Simulation summary

Within DD-r2SCANH with spin-orbit coupling, Ga5Al3GeO14 (P1) is found to have a calculated E_g of 6.64 eV.